Calculated properties

SrPbTi2O6 (strontium lead titanium oxide) (I4mm) | optB88-vdW (remark: doubtful) | effective mass of electrons 0.72 m_0
VCoSi (vanadium cobalt silicide) (F-43m) | DFT-LDA | effective mass of electrons 0.32 m_0
Mg3HgS3Se (Pm) | DFT (PBE) | effective mass of electrons 0.18 m_0
Bi2CoAlO6 (bismuth cobalt aluminum oxide) (R3) | vdW-DF-C09 | effective mass of electrons 0.91 m_0
MgHgIn4S8 (F-43m), +4.5% biaxial strain in the (110) plane | DFT (PBEsol) | effective mass of electrons 0.07 m_0
H2SeO3 (P1), at 2 GPa | GLLB-SC | effective mass of electrons 1.18 m_0
AlB4N5 (R3m), +2% biaxial strain in the (10-10) plane, other dimensions held | DFT (PBE) (remark: doubtful) | effective mass of electrons 0.53 m_0
PTO (Pm-3m), on the lattice of PbZrO3 | DFT (PBE) (remark: doubtful) | effective mass of electrons 0.78 m_0
SnGe3O8 (C2/m), -1% uniaxial strain along [001] | RPBE | effective mass of electrons 0.24 m_0
tin monoxide (Pmn2_1) | MS2 | effective mass of electrons 0.31 m_0
BeZnTe2 (beryllium zinc telluride) (P3m1) | AM05 | effective mass of electrons 0.34 m_0
AlN (P63/mmc), +1.5% uniaxial strain along [11-20] | DFT (PBEsol) (remark: doubtful) | effective mass of electrons 0.43 m_0
InAlN2 (indium aluminum nitride) (P3m1) | DFT (PBE) | effective mass of electrons 0.15 m_0
KScTi2O6 (potassium scandium titanium oxide) (Amm2) | DFT-LDA | effective mass of electrons 5.44 m_0
Cu4In3AlO8 (copper indium aluminum oxide) (C2/m), -1.5% biaxial strain in the (001) plane | vdW-DF-cx | effective mass of electrons 0.50 m_0
Li3PbGaTe4 (lithium lead gallium telluride) (P-43m) | DFT (PBEsol) (remark: doubtful) | effective mass of electrons 0.26 m_0
Al2PAs (Cm), -0.8% biaxial strain in the (001) plane | DFT (PBE) (remark: doubtful) | effective mass of electrons 0.32 m_0
ScLuF6 (scandium lutetium fluoride) (P2/m) | DFT (PBEsol) (remark: doubtful) | effective mass of electrons 3.19 m_0
TiGeO4 (Pmmm), +1% uniaxial strain along [100] | WC | effective mass of electrons 0.43 m_0
LaSi2NbO8 (I-4m2), +0.8% biaxial strain in the (100) plane | DFT (PBEsol) (remark: doubtful: the k-points may have missed a band edge, or a crossing of bands) | effective mass of electrons 2.59 m_0
MgZn3O4 (magnesium zinc oxide) (Pm), +1.5% biaxial strain in the (010) plane | PBEsol+D3 | effective mass of electrons 0.20 m_0
Sc4GaAl3N8 (scandium gallium aluminum nitride) (Pm), -2% uniaxial strain along [100] | DFT (PBEsol) (remark: doubtful) | effective mass of electrons 0.21 m_0
Ga2CS (R3m) | rev-vdW-DF2 | effective mass of electrons 0.32 m_0
β-indium monoselenide | PBE+D3(BJ) | effective mass of electrons 0.07 m_0; vs experiment: InSe (phase not stated): electron mass = 0.143 m_e